compound, space group, case, method, remark, result
InGa3P3As, R3m, "Si-for-As substitution, 1 in every 4 substituted", DFT-PBEsol, "doubtful: the moment doesn't fit the electron count, so bands are partly filled on this k-mesh", calculated HOMO-LUMO gap 0.000 eV
MgCu2SiS4, Pmn21, "Ta substituting for Mg, 1 in 4", DD-r²SCANH, -, calculated HOMO-LUMO gap 1.400 eV; total magnetic moment per cell 1 μB; highest spin moment of any atom 0.585 μB
In5Ga2P3As4, Cm, "neutral In vacancy (site 3 of 5), 42-atom cell", DFT-PBEsol, "doubtful: the moment doesn't fit the electron count, so bands are partly filled on this k-mesh", calculated HOMO-LUMO gap 0.000 eV
Hf3TiS3Se5, -, "Sb substituting for Se (site 1 of 5) in a sheet, 1 in 15", r²SCAN+D3(BJ), -, calculated HOMO-LUMO gap 0.000 eV
wolframite-type indium orthovanadate, -, "P-for-O substitution (2-fold site), 6.25% P doping", PBEsol+U, -, calculated HOMO-LUMO gap 0.976 eV
LiNbO3-type ZnTiO3, R3c, "Ge substituting for Zn, 1 in 8", DFT-HSE06, -, calculated HOMO-LUMO gap 2.352 eV
Ga5Al2P5As2, Cm, "neutral P vacancy defect (site 1 of 5), 28-atom supercell", DFT-PBEsol, -, calculated HOMO-LUMO gap 0.000 eV
ordered HfSe1.5Te0.5, P2/m, -, TM, -, calculated HOMO-LUMO gap 0.000 eV
Ga2PbBr6, R3, "neutral Br vacancy (site 2 of 2), 36-atom cell", HSE06+D3(BJ), -, calculated HOMO-LUMO gap 1.293 eV; total magnetic moment per cell 1 μB; highest spin moment of any atom 0.208 μB
CdHg3STe3, Pmm2, "Ag-for-Cd substitution, 1 in every 4 substituted", DFT-HSE06, -, calculated HOMO-LUMO gap 0.000 eV
trigonal Na3InCl6, -, "S-for-Cl substitution, 1 in every 24 substituted", DFT-r2SCAN, -, calculated HOMO-LUMO gap 1.179 eV
4H-SiC, P63mc, "S substituting for C (site 1 of 2), 1 in 16", WC, -, calculated HOMO-LUMO gap 0.156 eV
HfZrTiPdNi3As4, P1, "Si-for-As substitution (5-fold site), 1 in every 12 substituted", DFT-PBEsol, -, calculated HOMO-LUMO gap 0.000 eV
ordered Mg0.25Hg0.75Te, I-42m, -, N12, -, calculated HOMO-LUMO gap 0.000 eV
chalcopyrite zinc tin diarsenide, -, "Ag-for-Zn substitution, 1 in every 8 substituted", rev-vdW-DF2, -, calculated HOMO-LUMO gap 0.000 eV
Zr3TiTe8, -, "Bi substituting for Te (next to 1 Ti and 2 Zr) in a sheet, 1 in 24", vdW-DF2, -, calculated HOMO-LUMO gap 0.000 eV
InGa3Al4As8, Pm, "neutral As-on-Ga antisite (site 1 of 3), 32-atom supercell", DFT-HSE06, -, calculated HOMO-LUMO gap 0.158 eV
K3Cu2O4, Cmcm, -, HISS, -, calculated HOMO-LUMO gap 2.377 eV; highest spin moment of any atom 0.712 μB
chalcopyrite cadmium germanium diarsenide, -, "S-for-As substitution, 1 in every 16 substituted", DFT-r2SCAN, -, calculated HOMO-LUMO gap 0.000 eV
Be2La2O5, C2/c, "P-for-O substitution (site 3 of 4), 1 in every 20 substituted", DD-r²SCANH, -, calculated HOMO-LUMO gap 2.713 eV; total magnetic moment per cell 1 μB; highest spin moment of any atom 0.375 μB
Cu2CrGaO4, C2/m, "Ni-for-Cu substitution, 1 in every 8 substituted", DFT-HSE06, -, calculated HOMO-LUMO gap 1.878 eV; total magnetic moment per cell 1 μB; highest spin moment of any atom 2.608 μB
Mg2CuAs2O8, P-1, "neutral O vacancy defect (site 4 of 4), 26-atom supercell", DD-r²SCANH, -, calculated HOMO-LUMO gap 4.978 eV; total magnetic moment per cell 2 μB; highest spin moment of any atom 0.807 μB
AgIn2AsS2, I-4m2, "Te substituting for As, 1 in 5", PBEsol+D3(BJ), -, calculated HOMO-LUMO gap 0.000 eV
CsNaPbF6, P312, "neutral H interstitial, 27-atom cell", DFT-PBEsol, -, calculated HOMO-LUMO gap 0.365 eV